reaction 7 TiSi(s) + SiH3N(CH3)2(g) → 4 TiSi2(s) + 2 TiC(s) + TiN(s) + 9/2 H2(g) by RPBE//rev-vdW-DF2 (remark: not checked against measurements) → electronic reaction energy -0.84 eV, reaction free energy with each gas at 1 bar (200 °C) -3.38 eV, reaction free energy with each gas at 1 bar (300 °C) -3.75 eV, reaction free energy with each gas at 1 bar (400 °C) -4.13 eV
H/Si(111) at a coverage of one H on every top-layer Si atom, etch step (*Si)SiBr3 + HCl(g) → *SiH + SiBr3Cl(g) (HCl breaking the last Si-Si back bond), 1.15 nm² surface cell by rev-vdW-DF2//r²SCAN+rVV10 (remark: r2SCAN+rVV10 missed its lab check on barriers) → activation barrier (from the adsorbed state) 2.04 eV, transition-state energy (relative to the separated reactants) 1.82 eV, reverse barrier (from the adsorbed products) 2.34 eV, overall barrier (largest rise from any state to a later one, desorption included) 2.04 eV
bare Ir(111) surface, surface Ir atom (bonded to 9 Ir, and to F of the adsorbate; level with the adsorbate-free surface's top heavy atom; one of 2 alike) beside intact adsorbed TiF4, surface concentration Γ = 0.98 nm⁻² by r²SCAN ΔSCF on r²SCAN+rVV10 geometries (remark: its lab check passed, but had no case like this) → core-level Ir 4f7/2 binding energy (from the Fermi level, calibrated to one measured line) 60.69 eV, core-level Ir 4f7/2 binding-energy shift (relative to the substrate's own line) -0.12 eV, initial-state part of the Ir 4f7/2 shift (relative to the substrate's own line) -0.12 eV, final-state (screening) part of the Ir 4f7/2 shift (relative to the substrate's own line) 0.00 eV
pristine W(110), reaction [C2H3O2]* + HfCpCl3 → Cl* + [C2H3O2]Hf(C5H5)Cl2* (HfCpCl3 = trichloro(cyclopentadienyl)hafnium) at a full inhibitor layer of acetic acid (bound by AcOH → C2H3O2* + ½ H2; 7.4 per nm²), less one molecule per cell,, surface cell area 1.48 nm², p = 10 Pa by transition-state theory on r²SCAN+rVV10 (remark: not checked against measurements; a product has no bond to the surface, and might desorb; an unconfirmed saddle; with estimated vibrations) → log10 of the reverse rate constant in s⁻¹ (250 °C) -1.5
a-InGaZnO (In:Ga:Zn = 1:2:1), Zn atom (neighbours O at 1.90, 1.95, 2.06 and 2.08 Å; nearest metal Ga at 2.73 Å), quenched structure 4, no defects by LAK ΔSCF on r²SCAN geometries (remark: not checked against measurements; a learned potential made the glass) → core-level Zn 2p binding-energy shift (relative to its element's mean in the defect-free film) 0.19 eV
HfZrO4 (Cmmm), C on O's site, on the 4g site with 1 Hf + 2 Zr neighbours at a mean 2.10 Å by DD-RSH-CAM → distance from the C atom to its nearest neighbour, O (charge +4) 1.28 Å, displacement of the C atom from the lattice site (charge +4) 1.64 Å, distance from the C atom to its nearest neighbour, Zr (charge -1) 2.13 Å, displacement of the C atom from the lattice site (charge -1) 0.03 Å, distance from the C atom to its nearest neighbour, Zr (charge -2) 2.02 Å, displacement of the C atom from the lattice site (charge -2) 0.01 Å
a-InGaZnO (In:Ga:Zn = 2:1:3), O atom (bonded to 2 In, 1 Ga and 1 Zn; 2.81 Å from the defect) at an O vacancy holding two H (charge 0; as two H on metals; the missing O was bonded to 1 In, 1 Ga and 2 Zn; nearest metals Ga at 1.9 Å, Zn at 2.1 Å, Zn at 2.1 Å, In at 2.4 Å and Zn at 3.3 Å) by HSE06 on r²SCAN geometries (remark: such values missed their lab check; a learned potential made the glass) → quadrupole coupling C_Q of ¹⁷O 3.20 MHz
N-decorated O vacancy near the interface of amorphous SiO2 on amorphous InGaZnO4, in the amorphous InGaZnO4, 3.3 Å away from interface 1 by HISS (remark: one site in one model; includes a wider rearrangement of the stack; a lower structure may be missing; the passivant doesn't stay bonded at the defect; an unsure charge correction; its depth differs with its charge; not checked against measurements) → passivation reaction energy (negative if exothermic) exchanging atoms with N2 molecules (Fermi level at mid-gap of amorphous InGaZnO4) 0.79 eV, passivation reaction energy (negative if exothermic) from NH3, releasing 3/2 H2 (Fermi level at mid-gap of amorphous InGaZnO4) 2.02 eV
the aqueous oxidation of the Ge-Si bond of Ge(SiH3)2F-SiH3 (a cluster model of SiGe) by H2O2, 3 further explicit waters, etchant at 1 mol/L, an alternative to the lowest path found, multistep oxidation by PBE0-D3(BJ)/SMD//B3LYP-D4 (remark: this method missed its lab check; ωB97M-V's barriers for Ge and SiGe are far above those from measured etch rates) → Gibbs energy barrier at 25 °C (largest rise from the reactants or any minimum reached first) 102.2 kJ/mol
4H-silicon carbide (P6_3mc, hexagonal), O_C, 4H phase, defect on the C h site, charge state +1, 1 unpaired spin, without free-carrier scattering, orientationally averaged by PBEsol (partly with r²SCAN force constants) + T-matrix and Boltzmann transport (remark: the same calculation in r2SCAN missed its lab check on dopants that give free carriers; the defect's scattering is probably a little low; leaves out scattering by the defect's spin or reorientation; rough, as it's largely extrapolated to long waves; from a small supercell, whose images affect the defect strongly) → lattice thermal conductivity at 300 K (1e21 defects/cm³) 71.9 W/(m K)
the midpoint of the slip by 1/6[11-2] on (111) in a random fcc Ag0.917Sn0.083 alloy, without segregation by RPBE on r²SCAN geometries (remark: not checked against measurements) → generalized stacking fault energy 68.8 mJ/m²
Si-N bond breaking by H2O (H3PO4-assisted, aqueous, Si3N4 cluster model Si(OH)3-NH2), microsolvated by 3 extra waters, 1 mol/L etchant, associative route by ωB97M-V/SMD//B3LYP-D4 (remark: this method missed its lab check; the change with temperature is unreliable; ωB97M-V's Si-N barriers are far below those from measured etch rates) → Gibbs energy barrier at 80 °C (largest rise from the reactants or any minimum reached first, even off the path) 50.3 kJ/mol, log10 of the Eyring rate per bond in s⁻¹ (80 °C, 1 mol/L of etchant) 5.4, Gibbs energy barrier at 160 °C (largest rise from the reactants or any minimum reached first, even off the path) 51.0 kJ/mol, log10 of the Eyring rate per bond in s⁻¹ (160 °C, 1 mol/L of etchant) 6.8
bare α-Al2O3(0001) slab, ordered monolayer of the carboxylic acid C13H10O2 (R-COOH → RCOO* + H*, R = biphenyl-4-yl, H* on a surface anion), 2.56 molecules/nm², 1 per cell by optB88-vdW on rev-vdW-DF2 geometries (remark: not checked against measurements) → reaction energy per molecule (from the uncoated surface and the gas, negative if favourable) -3.15 eV
parallel bilayer of GaS on H-MoTe2 in AbA CaaC stacking, stacking written from the bottom layer up, anion sites capitalized, lattice mismatch fully accommodated by strain by rev-vdW-DF2 with spin-orbit coupling (remark: not checked against measurements) → valence band maximum relative to the vacuum above (at K) -4.968 eV, share of the valence band maximum on layer 1 from the bottom 100 %, share of the valence band maximum on layer 2 from the bottom 0.00 %, conduction band minimum relative to the vacuum above (at K) -4.058 eV, share of the conduction band minimum on layer 1 from the bottom 99 %, share of the conduction band minimum on layer 2 from the bottom 1 %
Ta(CH2)(CH3)2Cl2 adspecies on the Si termination of TaSi2(10-12) by rev-vdW-DF2 → shortest bond from adsorbate Ta to surface Si 2.78 Å, shortest bond from adsorbate Ta to surface Ta 3.10 Å, shortest bond from adsorbate C to surface Si 1.87 Å, shortest bond from adsorbate C to surface Ta 2.47 Å, shortest bond from adsorbate H to surface Ta 2.04 Å, shortest bond from adsorbate Cl to surface Si 2.21 Å
amorphous InGaO_x (In/Ga = 1/1), nearest metal to an H on metal at an O vacancy holding two H (charge +2) by HSE06 ΔSCF on r²SCAN geometries (remark: not checked against measurements; a learned potential made the glass; some sites aren't minima in HSE06) → scatter (1σ) of the core-level Ga 2p binding-energy shift (over 4 sites where that is Ga) 0.33 eV